Compound & Space group & Case & Method & Distance from the Al atom to its nearest neighbour, O (charge +2) [Å] & Displacement of the Al atom from the lattice site (charge +2) [Å] & Distance from the Al atom to its nearest neighbour, O (charge +1) [Å] & Displacement of the Al atom from the lattice site (charge +1) [Å] & Distance from the Al atom to its nearest neighbour, O (charge 0) [Å] & Displacement of the Al atom from the lattice site (charge 0) [Å] \\
\hline
alpha-gallia & R$\bar{3}$c & Al-on-Ga substitution (Al$_\text{Ga}$) & DD-RSH-CAM & 1.79 & 0.28 & 1.86 & 0.20 & 1.88 & 0.04 \\